Computed values

| Compound | Theory | Remark | Result |
|---|---|---|---|
| a-(HfO2)0.75(Sc2O3)0.144(La2O3)0.106 | r2SCAN with HSE06's shift | a learned potential made the glass | calculated Tauc optical gap 5.509 eV; index of refraction (n) for 633 nm light 2.067 |
| amorphous Ge24Se65S11 | r2SCAN with HSE06's shift | a learned potential made the glass; this method failed a lab check: Tauc gap, between like materials | calculated Tauc optical gap 1.813 eV |
| a-(Nb2O5)0.143(ZrO2)0.263(TeO2)0.594 | r2SCAN with HSE06's shift | a learned potential made the glass | calculated Tauc optical gap 3.786 eV; index of refraction (n) for 633 nm light 2.158 |
| a-(ZrO2)0.87(HfO2)0.13 | r2SCAN with HSE06's shift | a learned potential made the glass | calculated Tauc optical gap 5.002 eV; index of refraction (n) for 633 nm light 2.214 |
| amorphous As28Ge20Se28Te24 | r2SCAN with HSE06's shift | a learned potential made the glass; this method failed a lab check: Tauc gap, between like materials | calculated Tauc optical gap 0.926 eV |
| amorphous Al34Ta34Hf32 oxide | r2SCAN with HSE06's shift | a learned potential made the glass | calculated Tauc optical gap 4.936 eV; index of refraction (n) for 633 nm light 1.983 |
| amorphous Al80Mg15Si5 oxide | r2SCAN with HSE06's shift | a learned potential made the glass | calculated Tauc optical gap 5.413 eV; index of refraction (n) for 633 nm light 1.651 |
| amorphous Nb63Ta37 oxide | r2SCAN with HSE06's shift | a learned potential made the glass | calculated Tauc optical gap 4.204 eV |
| amorphous Ge27S30Se28Te15 | r2SCAN with HSE06's shift | a learned potential made the glass; this method failed a lab check: Tauc gap, between like materials | calculated Tauc optical gap 1.652 eV |
| amorphous As24In16Ge6Te54 | r2SCAN with HSE06's shift | a learned potential made the glass; this method failed a lab check: Tauc gap, between like materials | calculated Tauc optical gap 0.831 eV |
| a-Si0.67Al0.21Zr0.12O0.517N0.919 | r2SCAN with HSE06's shift | a learned potential made the glass | calculated Tauc optical gap 3.789 eV; index of refraction (n) for 633 nm light 1.996 |
| amorphous Ge45Ga16Se39 | r2SCAN with HSE06's shift | a learned potential made the glass; this method failed a lab check: Tauc gap, between like materials | calculated Tauc optical gap 0.785 eV |
| a-(ZrO2)0.458(Ta2O5)0.196(HfO2)0.235(La2O3)0.111 | r2SCAN with HSE06's shift | a learned potential made the glass | calculated Tauc optical gap 4.958 eV; index of refraction (n) for 633 nm light 2.129 |
| a-Si0.93B0.07O0.296N1.113 | r2SCAN with HSE06's shift | a learned potential made the glass | calculated Tauc optical gap 4.733 eV; index of refraction (n) for 633 nm light 1.927 |
| a-Ge45Si18Se37 | r2SCAN with HSE06's shift | a learned potential made the glass; this method failed a lab check: Tauc gap, between like materials | calculated Tauc optical gap 0.906 eV |
| a-(SiO2)0.817(B2O3)0.183 | r2SCAN with HSE06's shift | a learned potential made the glass | calculated Tauc optical gap 8.426 eV; index of refraction (n) for 633 nm light 1.465 |
| amorphous Ta76Nb24 oxide | r2SCAN with HSE06's shift | a learned potential made the glass | calculated Tauc optical gap 4.299 eV; index of refraction (n) for 633 nm light 2.126 |
| amorphous Ti69Nb20Si6La5 oxide | r2SCAN with HSE06's shift | a learned potential made the glass | calculated Tauc optical gap 4.082 eV; index of refraction (n) for 633 nm light 2.274 |
| a-(TiO2)0.8(SiO2)0.15(BaO)0.05 | r2SCAN with HSE06's shift | a learned potential made the glass | calculated Tauc optical gap 4.030 eV; index of refraction (n) for 633 nm light 2.246 |
| amorphous Ta76Ba24 oxide | r2SCAN with HSE06's shift | a learned potential made the glass | calculated Tauc optical gap 4.819 eV; index of refraction (n) for 633 nm light 2.004 |
| a-Si0.43Al0.34Zr0.23O1.544N0.191 | r2SCAN with HSE06's shift | a learned potential made the glass | calculated Tauc optical gap 5.103 eV; index of refraction (n) for 633 nm light 1.768 |
| a-(SnO2)0.65(HfO2)0.28(ZnO)0.07 | r2SCAN with HSE06's shift | a learned potential made the glass | calculated Tauc optical gap 3.115 eV; index of refraction (n) for 633 nm light 2.051 |
| a-(HfO2)0.718(Lu2O3)0.282 | r2SCAN with HSE06's shift | a learned potential made the glass | calculated Tauc optical gap 5.416 eV; index of refraction (n) for 633 nm light 2.058 |
| a-Ge25Te12Se63 | r2SCAN with HSE06's shift | a learned potential made the glass; this method failed a lab check: Tauc gap, between like materials | calculated Tauc optical gap 1.461 eV |
| a-(Ta2O5)0.708(La2O3)0.179(ZnO)0.113 | r2SCAN with HSE06's shift | a learned potential made the glass | calculated Tauc optical gap 4.834 eV; index of refraction (n) for 633 nm light 2.065 |
| a-(SiO2)0.83(B2O3)0.17 | r2SCAN with HSE06's shift | a learned potential made the glass | calculated Tauc optical gap 8.205 eV; index of refraction (n) for 633 nm light 1.457 |
| a-(Al2O3)0.51(B2O3)0.49 | r2SCAN with HSE06's shift | a learned potential made the glass | calculated Tauc optical gap 6.682 eV; index of refraction (n) for 633 nm light 1.574 |
| a-Hf0.89La0.11O1.803N0.095 | r2SCAN with HSE06's shift | a learned potential made the glass | calculated Tauc optical gap 4.716 eV; index of refraction (n) for 633 nm light 2.122 |
| amorphous Ti-doped GeO2 (14 cation % Ti) | r2SCAN with HSE06's shift | a learned potential made the glass | calculated Tauc optical gap 4.952 eV; index of refraction (n) for 633 nm light 1.689 |
| a-(HfO2)0.93(Y2O3)0.07 | r2SCAN with HSE06's shift | a learned potential made the glass | calculated Tauc optical gap 5.485 eV; index of refraction (n) for 633 nm light 2.095 |
| a-(Al2O3)0.342(TiO2)0.483(HfO2)0.174 | r2SCAN with HSE06's shift | a learned potential made the glass | calculated Tauc optical gap 4.290 eV; index of refraction (n) for 633 nm light 1.999 |
| a-(SiO2)0.758(B2O3)0.242 | r2SCAN with HSE06's shift | a learned potential made the glass | calculated Tauc optical gap 8.436 eV; index of refraction (n) for 633 nm light 1.474 |